r²SCAN on r²SCAN+rVV10 geometries predicts that a Si atom (bonded to 4 O, and to 2 O of the surface) of intact adsorbed Si(OEt)4 on OH-terminated m-HfO$_2$($\bar{1}$11) (terminal OH: 2.3 nm⁻², bridging OH: 2.3 nm⁻²) (coverage = 0.76/nm2) has a Bader atomic charge q(Si) in the electronic ground state of 3.23 e, a final-state Bader charge of Si, including the core-hole charge of 3.31 e and an increase in the adsorbate's Bader electron population with the core hole (an overestimate of the charge transfer) of 0.38.
r²SCAN on r²SCAN+rVV10 geometries predicts that a free-standing (011) slab of antipolar orthorhombic (Pbca) ZrO$_2$ with 5 cation layers (hkl relative to a 10.1 Å × 5.3 Å × 5.1 Å cell, unpassivated) (remark: not checked against measurements) has a surface formation energy (mean of both faces) of 1.69 J/m2, an E$_{rel}$ (reference: bulk monoclinic P21/c) of 817.1 meV per cation, an E(parent bulk) − E(monoclinic P21/c bulk) of 39.8 meV per cation and an absolute difference in E$_{vac}$ between the top and bottom surfaces of 0.01 eV.
r²SCAN with HSE06 band edges gives a S$_\text{O}$ center in paratellurite (tellurium(IV) oxide) (remark: a further charge may be stable) a maximum stable charge state of 4 e and a lowest stable defect charge state of -2 e.
r²SCAN with semicore states gives a Ga atom (bonded to 4 O at 1.84 to 1.93 Å) in non-crystalline In–Ga–Zn oxide with [In]:[Ga]:[Zn] = 2:1:1 (defect-free, melt-quenched sample 6) (remark: such values missed their lab check; a learned potential made the glass) a C_Q(⁷¹Ga) of 23.1 MHz.
HSE06 on r²SCAN geometries gives an O atom (of a hydroxyl; neighbours Zn at 1.97 Å (which has 4 O), In at 2.12 Å (6 O); H at 0.971 Å; 0.97 Å from the defect) at interstitial H (charge +1; as a hydroxyl; nearest metals Zn at 2.4 Å, In at 2.7 Å, Zn at 2.9 Å, Ga at 3.0 Å and Zn at 3.0 Å) in amorphous InGaZnO4 (cooled at 3 K/ps) (remark: such values missed their lab check; a learned potential made the glass; includes a lasting rearrangement of the glass; the sign means little, as η is near 1) a ¹⁷O quadrupolar coupling constant C_Q of 6.80 MHz and a quadrupolar asymmetry of 0.85.
HISS predicts that interstitial H near the interface of amorphous HfO2 on amorphous SiO2 (4.0 Å into the amorphous HfO2 from interface 2, bonded to 1 O at charge +1, bonded to 3 Hf at charge -1) (remark: one site in one model; shallow levels aren't counted; its depth differs with its charge) has a stable charge state at the a-HfO$_2$ VBM of 1 e and a most stable charge state when E$_F$ lies at the CBM of a-HfO$_2$ of -1 e.
B2GP-PLYP-D3(BJ)//ωB97X-D3(BJ) predicts that the gas-phase dissociative ionization e⁻ + Sn(hmds)2 → Sn(hmds)⁺ + hmds + 2 e⁻ (hmds: bis(trimethylsilyl)amido) (remark: not checked against measurements) has a thermochemical reaction threshold ΔE(0 K) of 9.19 eV.
PBE0-D3(BJ)//ωB97X-D3(BJ) gives the gas-phase dissociative electron attachment e⁻ + GaCl(OEt) → GaCl + OEt⁻ (remark: not checked against measurements) a thermochemical reaction threshold ΔE(0 K) of -0.08 eV.
RPBE on r²SCAN+rVV10 geometries predicts that one Au atom on free-standing monolayer GaSe with one Se vacancy in the upper face (remark: the same calculation in r2SCAN+rVV10 missed its lab check) has a binding energy at the most stable site, relative to the free atom (positive = bound) of 2.16 eV and an energy of the lowest-energy site referenced to the adatom on the pristine sheet of -1.91 eV.
RPBE on r²SCAN+rVV10 geometries predicts that a shorted capacitor of polar (Pca21) Hf0.5Zr0.5O2 (001) between Mo(110) electrodes (8 cation planes thick, ordered alloy, bcc Mo strained to fit the film, single domain, polarization counted from cubic fluorite, with Si in place of all the outermost cations at its top interface, polarized toward the top interface) (remark: the same calculation in HSE06 missed its lab check; an interface reacted) has an E$_C$ − E$_F$ at the interface that the polarisation points away from of 1.35 eV, an electron Schottky barrier height with polarization pointing toward the interface of 0.74 eV, a p-type SBH (polarization away from the interface) of 2.78 eV and a hole barrier Φ$_h$ at the interface with positive bound polarization charge of 3.39 eV.
binary-encounter-Bethe (BEB) theory on Hartree-Fock orbitals with an ωB97M-V threshold predicts that gaseous TiF(NH2) (name: amidofluorotitanium) (remark: not checked against measurements; Hartree-Fock's electronic state may differ from DFT's) has an electron-impact ionisation rate coefficient for Maxwellian electrons at kT = 2 eV of 4.2e-16 m³/s, an electron-impact ionisation rate coefficient for Maxwellian electrons at kT = 3 eV of 2.2e-15 m³/s, an electron-impact ionisation rate coefficient for Maxwellian electrons at kT = 5 eV of 1.1e-14 m³/s and an electron-impact ionisation rate coefficient for Maxwellian electrons at kT = 10 eV of 5e-14 m³/s.
GGA-PBEsol predicts that a coherent epitaxial Ag film on Zn(0001) (remark: the same calculation in r2SCAN+rVV10 missed its lab check on wetting) has an energy per atom to add ML 1, referenced to strain-free bulk metal (negative if wetting) of 0.41 eV, an energy change per atom on transferring metal from its unstrained bulk to monolayer 2 of 0.35 eV, an energy change per atom on transferring metal from its unstrained bulk to monolayer 3 of 0.30 eV, a formation energy of the first monolayer per unit area, from the bulk metal and the bare substrate of 1.12 J/m2, an average energy per atom to desorb the whole first monolayer as free atoms of 2.68 eV and an energy per atom to bury the first monolayer beneath the top substrate layer of -0.12 eV.
PW6B95-D3(BJ)//ωB97X-D3(BJ) predicts that the gas-phase protolysis Rh(acac)(cod) + HCOOH → Rh(HCOO)(cod) + Hacac (Hacac: acetylacetone (enol), acac: acetylacetonate, cod: 1,5-cyclooctadiene) (remark: the same calculation in ωB97M-V missed its lab check on transition metals' reaction enthalpies) has a heat of reaction ΔH at 298 K of 37.9 kJ mol⁻¹.
PW6B95-D3(BJ)//ωB97X-D3(BJ) gives WO$_2$Cl$_2$ + SiF$_2$ → WO$_2$(SiClF$_2$)Cl (insertion, gas phase) (remark: the same calculation in ωB97M-V missed its lab check on transition metals' reaction enthalpies; a species has a lower, rearranged form) a heat of reaction ΔH at 298 K of -98.6 kJ mol⁻¹.
PBEsol ΔSCF on r²SCAN+rVV10 geometries gives a C atom (in C3H9Si; bonded to 3 H and Si) of reacted SiMe3Cl (split into C3H9Si (on Ru) and Cl (on Ru)) on pristine ruthenium (0001) substrate (coverage = 0.99/nm2) (remark: not checked against measurements; other products may be lower) a C 1s core-level shift relative to C bonded to 3 H and Si in gas-phase SiMe3Cl (adsorbate-free surface's work function added) of -1.47 eV.
PBEsol on r²SCAN geometries gives an extra Cd atom in FSG dielectric (SiOF) (7% F) (total charge +2, E$_F$ halfway between the band edges, sample mean over cells with the metal at each cell's lowest-energy site) (remark: not checked against measurements; the glass is a bond-switching model) a formation energy in the Cd-rich limit (bulk Cd reference) of 3.32 eV and an incorporation energy relative to an isolated Cd atom of 2.13 eV.
HSE06 on r²SCAN geometries predicts that an In atom (bonded to 6 O at 2.08 to 2.24 Å) in amorphous In-Ga-Zn oxide (In:Ga:Zn = 5:1:6) (defect-free, quenched sample 3) (remark: such values missed their lab check, which had only other elements; a learned potential made the glass) has a C_Q (e²qQ/h) of ¹¹⁵In of -90 MHz.
GGA-PBEsol gives a cluster of 5 Ag atoms on adsorbate-free Si(100) in the p(2×2) buckled-dimer reconstruction (lowest-energy structure found, unreacted with the surface) (remark: the same calculation in r2SCAN+rVV10 missed its lab check; may include a change of the surface itself) a binding energy per atom relative to isolated adatoms (positive = bound) of 0.29 eV and an energy to remove one atom from the cluster as an isolated adatom of 0.39 eV.
DD-r²SCAN gives a Cr$_\text{Si}$ center in β-trisilicon tetranitride (total magnetic moment 3 μB for q = -1 and 4 μB for q = -2) (remark: such values missed their lab check) a relaxation energy in charge state -1, from the equilibrium geometry of charge state -2 of 0.83 eV, a Huang-Rhys parameter for charge state -1, from the relaxed geometry of charge state -2 of 12, an energy of the effective phonon mode at charge -1, 1D configuration coordinate for the -1/-2 transition of 60 meV, a relaxation energy in charge state -2, from the equilibrium geometry of charge state -1 of 0.80 eV, a Huang-Rhys parameter for charge state -2, from the relaxed geometry of charge state -1 of 12 and an energy of the effective phonon mode at charge -2, 1D configuration coordinate for the -1/-2 transition of 57 meV.
PBE0-D3(BJ)//ωB97X-D3(BJ) gives the gas-phase dissociative ionization e⁻ + ZrCp(NH2)3 → ZrCp(NH2)2 + NH2⁺ + 2 e⁻ (remark: not checked against measurements) a thermochemical reaction threshold ΔE(0 K) of 14.99 eV.
LDA on r²SCAN+rVV10 geometries predicts that a vacancy of N at the 180° domain wall on (11-20) in wurtzite AlN (the armchair inversion boundary, charge +1, one defect per 107 Å² of wall, wall moving held flat) (remark: not checked against measurements) has a DW migration barrier, defect-free, same wall area of 1.946 eV.
HSE06-D3(BJ) on r²SCAN+rVV10 geometries predicts that a bilayer of α-In2Se3 (fourfold side down) on α-In2Se3 (fourfold side up) in AcBbA CbBaC stacking (site order: bottom to top, uppercase = anion) (remark: not checked against measurements; sensitive to the layer spacing, which this method didn't relax) has an energy relative to AcBbA BaAcB stacking of -10.75 meV per unit cell.
ωB97M-V/SMD//B3LYP-D4 gives solution-phase Ge–H scission by HF (germanium model cluster Ge(GeH$_3$)(OH)$_2$–H, water as solvent) (3 additional explicit H₂O, etchant at 1 mol L⁻¹, associative reaction path) (remark: this method missed its lab check; in ωB97M-V/SMD it lies below a neighboring minimum, so is no barrier from that side) a Gibbs free energy of the first transition state (Ge-F bond formation and 2 H transfers) relative to the separated reactants at 25 °C of 55.4 kJ mol⁻¹.
GGA-PBEsol gives antipolar orthorhombic (Pbca) Hf$_{0.5}$Zr$_{0.5}$O$_2$ doped with 6.25 cat.% Mn, charge-compensated by oxygen vacancies on 3.12% of the O sites (fully relaxed Hf$_{15}$Zr$_{15}$Mn$_2$O$_{62}$ supercell, one special quasi-random structure) (remark: not checked against measurements) a ΔE relative to the polar Pca2_1 phase of -11.9 meV per formula unit.
rev-vdW-DF2//r²SCAN+rVV10 gives the reaction Ru(EtCp)2 → Ru(EtCp)* + EtCp* (Ru(EtCp)2 = bis(ethylcyclopentadienyl)ruthenium) at a full inhibitor layer of iodoethane (bound by EtI → C2H5* + I*; 2.7 per nm²) on clean (111) surface of copper (simulation cell cross-section 1.48 nm²) (remark: not checked against measurements; a surface atom is drawn up, over an unknown barrier; from a constrained structure, not a true saddle) an apparent activation energy relative to the separated reactants of 2.59 eV, a transition-state energy relative to the adsorbed state of 3.24 eV and an E$_{TS}$(inhibited) − E$_{TS}$(uninhibited), each at its best site of 2.49 eV.
PBEsol on r²SCAN+rVV10 geometries gives an anatase cell of 8 TiO$_2$ units with 2 Ga and 1 W occupying Ti positions (lowest in energy of the configurations sampled, Cm structure relaxed to zero stress, undistorted anatase axes a ≤ b) (remark: not checked against measurements) an average Born effective charge of Ti along the a axis of 6.26 e, an average Z*$_{bb}$(Ti) of 6.09 e, a mean Born effective charge Z*$_{cc}$ of Ti of 5.20 e, an average Born effective charge of Ga along the a axis of 4.07 e, an average Z*$_{bb}$(Ga) of 4.19 e and a mean Born effective charge Z*$_{cc}$ of Ga of 3.84 e.
HSE06 (partly with r²SCAN force constants) + T-matrix and Boltzmann transport predicts that a vacancy on O's site in α-gallia (R$\bar{3}$c) (neutral defects, 1 × 10²⁰ cm⁻³, 300 K, RTA) (remark: the same calculation in r2SCAN missed its lab check; may not be converged in the phonon mesh; the change in the bonds probably reaches beyond the atoms calculated; a lower structure may have been missed; this charge state may not be the stable one) has a frequency below which phonons carry 50% of the heat of 2.6 THz and a phonon MFP at 50% thermal conductivity accumulation of 47 nm.
transition-state theory on r²SCAN+rVV10 gives the reaction [C4H9O3P]H* + Ru(EtCp)2 → [C4H9O3P]Ru(EtCp)* + EtCpH (Ru(EtCp)2 = bis(ethylcyclopentadienyl)ruthenium) at a full inhibitor layer of butylphosphonic acid (bound by BuPO3H2 + OH* → PC4H10O3* + H2O; 5.4 per nm²) on amorphous Al$_2$O$_3$ with 7.2 OH/nm² (1.11 nm² supercell, gas pressure 10 Pa) (remark: not checked against measurements; an unconfirmed saddle; one patch of a glass that a learned potential made; the reference layer relaxed to a lower form; the slab has a lower form; with estimated vibrations) an activation energy of the reaction from the adsorbed state, from the local Arrhenius slope at 250 °C of 3.59 eV, a log10(A / s⁻¹) for the reaction from the adsorbed state at 250 °C of 11.9, a log10 of the rate constant from the adsorbed state in s⁻¹ at 250 °C of -22.7, a log10(k_−1/s⁻¹) for the reverse step at 250 °C of 7.5 and a log10 of the reactive sticking coefficient at 250 °C of -35.0.
r²SCAN predicts that vacancy-mediated migration of Al in pentatitanium trisilicide (P6$_3$/mcm) (at a Ti lattice site with a paired Ti vacancy, rich limits bounded by the pure elements or by spontaneously forming vacancies, no competing compounds included) (remark: this method missed its lab check; diffusion in real samples may be far faster) has a diffusion activation energy at the equilibrium vacancy concentration under Ti-rich conditions of 5.34 eV and a diffusion activation energy at the equilibrium vacancy concentration under Si-rich conditions of 4.03 eV.
GGA-PBEsol gives a Mg$_\text{C}$ center in 3C-carborundum (F$\bar{4}$3m) (q = +4, Mg displaced from the lattice site on relaxation, similar to a vacancy–interstitial complex) (remark: from a small supercell, whose images affect the defect strongly) an on-site IFC of Mg (softest axis) of 7.3 eV/Å², a Mg self-force constant in the principal direction of intermediate stiffness of 15.9 eV/Å² and a largest eigenvalue of the on-site force-constant matrix of Mg of 15.9 eV/Å².
HSE predicts that interstitial H near the interface of Al2O3 on As-terminated In0.5Ga0.5As(001) (defect 1.6 Å deep in In$_{0.5}$Ga$_{0.5}$As from its bottom As-terminated (001) face (interface 2, with Al$_2$O$_3$), +1 state bonded to 1 As, -1 state to 1 As) (remark: one site in one model; a metastable level; not converged with the cell's size; this method missed its lab check) has a Fermi level position above the In$_{0.5}$Ga$_{0.5}$As VBM where the stable charge state changes between 0 and -1 of 0.52 eV, a thermodynamic transition level (0/-1), energy below the conduction band edge of In$_{0.5}$Ga$_{0.5}$As of 0.00 eV, a (0/-1) charge transition level above the a-Al$_2$O$_3$ VBM of 4.10 eV and an energy from the 0/-1 transition level up to the amorphous Al$_2$O$_3$ CBM of 1.34 eV.
HSE06 (partly with r²SCAN force constants) + T-matrix and Boltzmann transport predicts that an O$_\text{i}$ center in cubic boron monoarsenide (neutral defects, 1 × 10²⁰ cm⁻³, 300 K, RTA) (remark: the same calculation in r2SCAN missed its lab check; from a small supercell, whose images affect the defect strongly; rough, as an atom is too loosely held to be harmonic) has a frequency below which phonons carry 50% of the heat of 3.7 THz and a phonon MFP at 50% thermal conductivity accumulation of 330 nm.